Calculations on polar orthorhombic Hf₀.₅Zr₀.₅O₂ with Sn substituting for 6.25% of the cations (Hf₁₅Zr₁₅Sn₂O₆₄ SQS (one configuration), (001) film, in-plane strain +2% biaxial, single domain, long axis labelled 1, polarization axis labelled 3 with its sense taken from the fluorite parent) with r²SCAN+rVV10 (remark: not checked against measurements) yield a stiffness coefficient C44 of 86 GPa, a stiffness coefficient C55 of 64 GPa and a stiffness coefficient C66 of 103 GPa.
Calculations on gaseous ZrF4 (name: zirconium tetrafluoride) with ωB97X-D3(BJ) yield a zero-point energy E_ZP of 0.221 eV, a harmonic frequency of the softest vibrational mode of 161 cm⁻¹ and a maximum harmonic vibrational wavenumber of 682 cm⁻¹.
Calculations on the model's 2 O atoms bonded to two Si and one Sn in the amorphous SiO2 in a stack of amorphous SiO2 on rutile SnO2(101) with PBEsol on HSE06 geometries (remark: atoms' shifts narrowly missed their lab check; one small model of the interface; includes this model's interface dipole) yield a mean initial-state O 1s binding-energy shift (relative to the mean line inside the rutile SnO2) of 0.10 eV, a lowest initial-state O 1s binding-energy shift (relative to the mean line inside the rutile SnO2) of -0.06 eV and a highest initial-state O 1s binding-energy shift (relative to the mean line inside the rutile SnO2) of 0.27 eV.
Calculations on orthorhombic PdSnY [#62] (structure optimized with r2SCAN, axes chosen so that c > a > b) with LAK yield a (ρ₀λ)_a, constant mean free path of 19.7 ×10⁻¹⁶ Ω m², a b-axis ρ₀λ figure of merit in the constant-mean-free-path approximation of 14.2 ×10⁻¹⁶ Ω m², a (ρ₀λ)_c, constant mean free path of 25.8 ×10⁻¹⁶ Ω m² and a ρ×λ figure of merit (constant mean free path, from the isotropic average of the conductivity tensor) of 18.8 ×10⁻¹⁶ Ω m².
With HSE06, we obtain for an O vacancy holding one H in amorphous In-Ga oxide (In:Ga = 1:2) (mean over 5 sites with 3 Ga around the site) (remark: a learned potential made the glass; not checked against measurements; the RPA puts such levels lower in energy; some of its traps are shallow in r2SCAN, and may ionise in a larger cell) a transition level ε(-/+) measured down from the CBM of -0.61 eV and a trap depth below E_C of the (+1/-1) level, after any downhill migration hop in each charge state of -0.71 eV.
With ωB97M-V/SMD//B3LYP-D4, we obtain for the aqueous cleavage of the Si-C bond of SiF3-CH3 (a cluster model of a low-k organosilicate) by acid hydrolysis with H3O⁺ (4 further explicit waters, etchant at 1 mol/L, associative path) (remark: this method missed its lab check; probably too high, as the hydronium must stay beside the bond) a ΔG‡ at 25 °C (maximum rise in G from the reactants or any prior minimum) of 170.6 kJ mol⁻¹, a log10 of the pseudo-first-order Eyring rate constant per bond in s⁻¹ at 25 °C and 1 mol/L etchant of -17.1 and a dilute-limit log k at 25 °C (k = second-order Eyring rate constant per bond in M⁻¹ s⁻¹) of -17.1.
With HSE06, we obtain for the point defect Li_Mg in MgO (charge-state-specific ground-state geometry) (remark: not checked against measurements) an E_f(strained) − E_f(unstrained) for q = -1 at E_F = E_VBM, hydrostatic ΔV/V_0 = -1.5% of 3 meV, an E_f(strained) − E_f(unstrained) for q = -1 at E_F = E_VBM, hydrostatic ΔV/V_0 = +1.5% of -6 meV, a ΔE_f at -2% biaxial strain in the (001) plane, lowest-energy defect orientation, q = -1, E_F = E_VBM of -65 meV, a ΔE_f at +2% biaxial strain in the (001) plane, lowest-energy defect orientation, q = -1, E_F = E_VBM of -57 meV, an E_form(ε = -1%) − E_form(ε = 0), uniaxial σ ∥ [110], q = -1, E_F = E_V, lowest-energy orientation of -33 meV and an E_form(ε = +1%) − E_form(ε = 0), uniaxial σ ∥ [110], q = -1, E_F = E_V, lowest-energy orientation of -49 meV.
With ωB97M-V/C-PCM//B3LYP-D4, we obtain for NH₃-mediated Ti–O bond scission in the TiO₂ model cluster Ti(OH)₃-OTi(OH)₃ in water (+3 explicit H₂O, c(etchant) = 1 mol/L, metal first coordinates the entering group, alternative to the most favorable path found) (remark: this method missed its lab check; the metal has fewer neighbors than in many solids, so may react far more easily than its film; the metal may hold too few waters; ωB97M-V's barriers on metals are below measured ones; forms with a further bridge, which can be much lower, were left out) a ΔG‡ at 25 °C (maximum rise in G from the reactants or any prior minimum) of 47.8 kJ mol⁻¹.
Calculations on Re on Zr's site in monoclinic ZrO2 [P21/c] (in its lowest form at each charge) with DD-r²SCAN (remark: not checked against measurements) yield a relaxation volume in charge state +1 with the Fermi level at the valence band maximum of -6.8 Å^3 and a ΔV_rel (q = +1, E_F = E_C) of -6.5 Å^3.
With a collision-limit estimate on r²SCAN-D4//PBE0-D3(BJ), we obtain for the gas-phase reaction SnMe3(NHEt) → SnMe3 + NHEt (remark: not checked against measurements) an upper bound on log10(k∞/s⁻¹) at 200 °C of -10.3, an upper bound on log10(k∞/s⁻¹) at 300 °C of -5.2 and an upper bound on log10(k∞/s⁻¹) at 400 °C of -1.6.
With r²SCAN + Boltzmann transport with a constant relaxation time, we obtain for Cu3Au-type Pt₃Zn (crystal structure from r2SCAN) (remark: this method missed its lab check on Hall coefficients for a constant mean free path) a weak-field ordinary Hall coefficient at 295 K of 0.763 ×10⁻¹⁰ m³/C.
Calculations on the point defect P_O in α-Al₂O₃ [#167] with r²SCAN with HSE06 band edges (remark: the carriers may be the host's own; a charge may not be stable; this method missed its lab check) yield an upper limit of the stable charge-state range of 7 e.